compound	system	functional	remark	result
amorphous SiO2 with 4.1 OH per nm²	reaction O-[C3H9Si]* + TiBr4 → O-TiBr3* + [C3H9Si]Br at a full inhibitor layer of (dimethylamino)trimethylsilane (bound by SiMe3(NMe2) + H* → SiC3H9* + C2H7N; 2.8 per nm²), 1.45 nm² cell, gas at 10 Pa	transition-state theory on optB88-vdW//r²SCAN+rVV10	not checked against measurements; one patch of a glass that a learned potential made; the slab has a lower form; with estimated vibrations	Arrhenius activation energy of the reaction from the adsorbed state at 400 °C 1.92 eV; common logarithm of the forward reaction rate coefficient (per second, from the adsorbed state) at 400 °C -2.3; log10 of the back-reaction rate constant in s⁻¹ at 400 °C 2.6; decadic logarithm of the reaction probability per incident molecule at 400 °C -15.2
clean copper (100) surface	reaction [C4H9S]* + Ru(EtCp)2 → EtCp* + [C4H9S]Ru(EtCp) (Ru(EtCp)2 = bis(ethylcyclopentadienyl)ruthenium) at a full inhibitor layer of butanethiol (bound by BuSH → C4H9S* + ½ H2; 5.9 per nm²), less one molecule per cell,, 1.01 nm² cell	r²SCAN+rVV10	not checked against measurements; a higher saddle may lie on the way; an inhibitor lifts off the surface, over an unknown barrier; crowded by its periodic images; from a constrained structure, not a true saddle; includes a rearrangement of the surface; the reference layer relaxed to a lower form; the top may be a constrained point on the way into the layer	activation barrier relative to the adsorbed state 3.51 eV
a-WO3 with 4.1 OH/nm² (W native oxide model)	reaction O-H* + Mo(MeCp)(CO)2(NO) → O-Mo(CO)2(NO)* + MeCpH (Mo(MeCp)(CO)2(NO) = dicarbonyl(methylcyclopentadienyl)(nitrosyl)molybdenum), 1.46 nm² cell, gas at 10 Pa	transition-state theory on optB88-vdW//r²SCAN+rVV10	r2SCAN+rVV10 missed its lab check on sticking probabilities; a lower path may exist; one patch of a glass that a learned potential made	log10 of the net turnover frequency in s⁻¹ at 150 °C, neglecting competing reactions 0.7; log10 of the net turnover frequency in s⁻¹ at 250 °C, neglecting competing reactions 0.3; log10 of the net turnover frequency in s⁻¹ at 350 °C, neglecting competing reactions 0.0; log10 of the net turnover frequency in s⁻¹ at 450 °C, neglecting competing reactions -0.1
clean ruthenium (0001) surface	reaction RuO4 → RuO4* (between the inhibitors) at a full inhibitor layer of 1-octanethiol (bound by OctSH → C8H17S* + ½ H2; 5.7 per nm²), 1.57 nm² cell	rev-vdW-DF2//r²SCAN+rVV10	not checked against measurements; the inhibitors move aside, over an unknown barrier; the top may be a constrained point on the way into the layer	transition-state level, with the zero of energy at the separated reactants 0.34 eV
clean tungsten (110) surface	tetrakis(tert-butoxo)hafnium adsorbed on a full inhibitor layer of butanethiol (bound by BuSH → C4H9S* + ½ H2; 6.1 per nm²), 1.48 nm² cell, gas at 10 Pa	transition-state theory on r²SCAN+rVV10	not checked against measurements; with estimated vibrations	log10 θ_mol,eq (fractional, non-reactive) at 250 °C -12.0
bare CoSi2(111) slab with a Si-Co-Si top trilayer	reaction MoCl5 → MoCl4* + Cl*, 1.10 nm² cell	rev-vdW-DF2//r²SCAN+rVV10	r2SCAN+rVV10 missed its lab check on barriers; a lower, reacted state exists	activation barrier relative to the adsorbed state 0.06 eV
hydroxylated wurtzite ZnO(0001), with 5.6 bridging OH per nm²	reaction O-H* + Ru(EtCp)2 → O-Ru(EtCp)* + EtCpH (Ru(EtCp)2 = bis(ethylcyclopentadienyl)ruthenium) at a full inhibitor layer of aniline (bound by aniline + OH* → C6H6N* + H2O; 4.9 per nm²), 1.44 nm² cell, gas at 10 Pa	transition-state theory on r²SCAN+rVV10	not checked against measurements; from a constrained structure, not a true saddle; the polar slab has an unscreened field; with estimated vibrations	log10 of the prefactor of the reaction from the adsorbed state in s⁻¹ at 250 °C 12.9; common logarithm of the forward reaction rate coefficient (per second, from the adsorbed state) at 250 °C -80.8
a-HfO2 with an OH site density of 6.7 sites/nm²	reaction OH* + BuSH → SBu* + H2O (BuSH = butanethiol), 1.19 nm² cell, gas at 10 Pa	transition-state theory on ωB97M-V//r²SCAN+rVV10	r2SCAN+rVV10 missed its lab check on sticking probabilities; one patch of a glass that a learned potential made	log10 of the net turnover frequency in s⁻¹ at 150 °C, neglecting competing reactions 3.0; log10 of the net turnover frequency in s⁻¹ at 250 °C, neglecting competing reactions 2.5; log10 of the net turnover frequency in s⁻¹ at 350 °C, neglecting competing reactions 2.0; log10 of the net turnover frequency in s⁻¹ at 450 °C, neglecting competing reactions 1.6
Si(100)-2×1 fully covered by H–Si–Si–OH dimers with the same orientation along the row	reaction Si-H* + MoCl5 → Si-Cl* + MoHCl4, 1.18 nm² cell, gas at 10 Pa	transition-state theory on optB88-vdW//r²SCAN+rVV10	r2SCAN+rVV10 missed its lab check on sticking probabilities; a lower path may exist; a lower, reacted state exists; includes a surface proton's move; with estimated vibrations	common logarithm of the forward reaction rate coefficient (per second, from the adsorbed state) at 250 °C 2.4
a-Al2O3 with an OH site density of 7.2 sites/nm²	reaction [C6H5N]H* + ZnEt2 → [C6H5N]ZnEt* + C2H6 (ZnEt2 = diethylzinc) at a full inhibitor layer of aniline (bound by aniline + OH* → C6H6N* + H2O; 4.5 per nm²), less one molecule per cell,, 1.11 nm² cell	rev-vdW-DF2//r²SCAN+rVV10	not checked against measurements; an unconfirmed saddle; crowded by its periodic images; one patch of a glass that a learned potential made; the slab has a lower form	activation barrier relative to the adsorbed state 1.53 eV
bare cubic TaN(100), distorted	reaction HfCp(NMe2)3 → C11H22HfN3* + H* (by C-H scission, on the surface's metal atoms; HfCp(NMe2)3 = (cyclopentadienyl)tris(dimethylamido)hafnium), 1.54 nm² cell, gas at 10 Pa	transition-state theory on rev-vdW-DF2//r²SCAN+rVV10	this method missed its lab check on sticking probabilities; a structure isn't fully relaxed; includes a rearrangement of the surface; its electronic state is in doubt; the ideal slab's distortion is peculiar to this cell; with estimated vibrations	Arrhenius activation energy of the reaction from the adsorbed state at 250 °C 0.97 eV; common logarithm of the forward reaction rate coefficient (per second, from the adsorbed state) at 250 °C 3.9
clean molybdenum (110) surface	reaction ZnEt2 → C4H9Zn* + H* (by C-H scission; ZnEt2 = diethylzinc) at a full inhibitor layer of butanethiol (bound by BuSH → C4H9S* + ½ H2; 5.9 per nm²), less one molecule per cell,, 1.54 nm² cell, gas at 10 Pa	transition-state theory on rev-vdW-DF2//r²SCAN+rVV10	not checked against measurements; from a constrained structure, not a true saddle; other bonds change too; the top may be a constrained point on the way into the layer; with estimated vibrations	log10 of the net turnover frequency in s⁻¹ at 150 °C, neglecting competing reactions -1.7; log10 of the net turnover frequency in s⁻¹ at 250 °C, neglecting competing reactions -1.5; log10 of the net turnover frequency in s⁻¹ at 350 °C, neglecting competing reactions -1.4
hydroxylated monoclinic ZrO2(-111), with 4.5 bridging OH per nm², carrying the product of O-H* + MoCp2H2 → O-MoH2(C5H5)* + CpH	reaction MoH2(C5H5)* + H2 → MoH3(C5H5)* + H* (with that H on an atom that held the fragment), 1.33 nm² cell, gas at 10 Pa	transition-state theory on optB88-vdW//r²SCAN+rVV10	not checked against measurements; a higher saddle may lie on the way; an unconfirmed saddle; from a constrained structure, not a true saddle; the product can fall back, so it assumes a further step that takes 1 s	log10 of the net turnover frequency in s⁻¹ at 150 °C, neglecting competing reactions -7.4; log10 of the net turnover frequency in s⁻¹ at 250 °C, neglecting competing reactions -8.0; log10 of the net turnover frequency in s⁻¹ at 350 °C, neglecting competing reactions -8.4; log10 of the net turnover frequency in s⁻¹ at 450 °C, neglecting competing reactions -8.6
wurtzite-structure (B4) CoO(0001) with 5.7 bridging OH per nm², standing in for the native oxide of cobalt	reaction MoO2Cl2 → MoO2Cl* + Cl* at a full inhibitor layer of 3-hexyne (bound by hexyne + H* → C6H11*; 2.8 per nm²), less one molecule per cell,, 1.40 nm² cell	optB88-vdW//r²SCAN+rVV10	not checked against measurements; a surface atom is drawn up, over an unknown barrier; the reference layer relaxed to a lower form; this method nearly closes the oxide's gap	reaction energy before product desorption, relative to the separated reactants -2.05 eV
clean rhodium (111) surface	reaction HfCl4 → HfCl3* + Cl* at a full inhibitor layer of butanethiol (bound by BuSH → C4H9S* + ½ H2; 7.0 per nm²), 0.99 nm² cell, gas at 10 Pa	transition-state theory on r²SCAN+rVV10	not checked against measurements; a surface atom is drawn up, over an unknown barrier; from a constrained structure, not a true saddle; r2SCAN+rVV10's magnetism here may be an artefact; the top may be a constrained point on the way into the layer; with estimated vibrations	log10 of the prefactor of the reaction from the adsorbed state in s⁻¹ at 250 °C 12.1; common logarithm of the forward reaction rate coefficient (per second, from the adsorbed state) at 250 °C -41.9
clean NiSi(010) (Pnma setting, b the shortest axis)	reaction [C4H9S]* + Ru(EtCp)2 → EtCp* + [C4H9S]Ru(EtCp) (Ru(EtCp)2 = bis(ethylcyclopentadienyl)ruthenium) at a full inhibitor layer of butanethiol (bound by BuSH → C4H9S* + H*; 4.4 per nm²), 1.13 nm² cell, gas at 10 Pa	transition-state theory on r²SCAN+rVV10	not checked against measurements; from a constrained structure, not a true saddle; the slab has a lower form; with estimated vibrations	log10 of the prefactor of the reaction from the adsorbed state in s⁻¹ at 250 °C 13.0; common logarithm of the forward reaction rate coefficient (per second, from the adsorbed state) at 250 °C -39.8
clean Ru(0001) vs. amorphous SiO2 with 4.1 OH/nm²	initial uptake of Si(NCO)4 with no inhibitor, precursor at 10 Pa	transition-state theory on rev-vdW-DF2//r²SCAN+rVV10 (no better than guessing on published processes)	this method missed its lab check on sticking probabilities; first steps on ideal surfaces, not a film's selectivity; one patch of a glass that a learned potential made; the limits are for a further step that takes 1 s or no time; the reference surface relaxed to a lower form; the slab has a lower form; this approach missed its lab check on selectivity; uptake on Ru(0001) may be too high	lower bound on the base-10 logarithm of the uptake rate on Ru(0001) relative to SiO2 at 350 °C 5.9; upper estimate of log10 of the uptake rate on Ru(0001) relative to SiO2 at 350 °C 10.0
clean TiN(100)	reaction [C4H7O]* + MoO2Cl2 → Cl* + [C4H7O]MoO2Cl* at a full inhibitor layer of butanal (bound by butanal → C4H7O* + ½ H2; 5.6 per nm²), 1.78 nm² cell, gas at 10 Pa	transition-state theory on optB88-vdW//r²SCAN+rVV10	not checked against measurements; from a constrained structure, not a true saddle; its electronic state is in doubt; the top may be a constrained point on the way into the layer; with estimated vibrations	log10 of the net turnover frequency in s⁻¹ at 250 °C, neglecting competing reactions -6.4; log10 of the net turnover frequency in s⁻¹ at 400 °C, neglecting competing reactions -5.4
amorphous Si3N4 with 4.3 NH2 and 4.3 NH per nm²	tricarbonyl(trimethylenemethane)ruthenium adsorbed on a full inhibitor layer of pinacolborane (bound by HBpin + H* → BC6H12O2* + H2; 1.7 per nm²), less one molecule per cell,, 1.16 nm² cell	rev-vdW-DF2//r²SCAN+rVV10	not checked against measurements; one patch of a glass that a learned potential made; the slab has a lower form	ΔE_ads for the molecularly adsorbed state (negative = stable) -0.67 eV